DFT results

[DFT-r2SCAN] TaW [Fd-3m], (110) slab, 6.8 Å film: DOS within ~0.2 eV of EF = 0.874 states/eV per atom
[HSE12s] CoPtCuAl5 [P4mm], (110) slab, 8.0 Å film: DOS within ~0.2 eV of EF = 0.275 states/eV per atom, spin polarization near the Fermi level = -10.59 %, largest local magnetic moment (spin contribution) = 1.856 μ_B
[DFT-r2SCAN] TaRhNiZn [I-4m2], (100) slab, 5.8 Å film: DOS within ~0.2 eV of EF = 0.690 states/eV per atom
[DFT-r2SCAN] Hf4IrAs [P4/mcc], (101) slab, 6.3 Å film: DOS within ~0.2 eV of EF = 0.848 states/eV per atom
[DFT-PBEsol] Zr3SiO [Cmcm], (100) slab, 3.5 Å film: DOS within ~0.2 eV of EF = 0.643 states/eV per atom
[HSEsol] Cu2RhSe4 [P2/m], (001) slab, 17.1 Å film: DOS within ~0.2 eV of EF = 0.314 states/eV per atom
[DFT-PBEsol] SrSc2In3 [P4/mmm]: DOS within ~0.2 eV of EF = 0.721 states/eV per atom
[optB88-vdW] AuAgSb [F-43m], (110) slab, 18.2 Å film: DOS within ~0.2 eV of EF = 0.395 states/eV per atom
[DFT-HSE06] CaPtPdGa2 [P4/nmm], (100) slab, 6.1 Å film (remark: doubtful): DOS within ~0.2 eV of EF = 0.294 states/eV per atom
[DFT-r2SCAN] CePtIn [P-62m], (10-10) slab, 6.5 Å film: DOS within ~0.2 eV of EF = 2.803 states/eV per atom
[MS1] Ti5IrGa2 [I4/mmm], (100) slab, 9.0 Å film: DOS within ~0.2 eV of EF = 1.051 states/eV per atom
[DFT-PBEsol] BaLa2Se3 [P-3m1], (10-10) surface, 11.3 Å film: DOS within ~0.2 eV of EF = 0.645 states/eV per atom
[DFT-HSE06] V3Mo [Cmcm], (110) slab, 14.6 Å film: DOS within ~0.2 eV of EF = 0.902 states/eV per atom
[HSE12s] PtPd5GeSi2 [Amm2], (010) slab, 22.3 Å film: DOS within ~0.2 eV of EF = 0.163 states/eV per atom
[DFT-HSE06] BaGa [I4/mmm], (100) slab, 3.7 Å film: DOS within ~0.2 eV of EF = 0.800 states/eV per atom
[DFT-HSE06] Y5AuTe4, slab model of the (001) surface, about 9 Å thick (on the ordered crystal's own axes): DOS within ~0.2 eV of EF = 0.583 states/eV per atom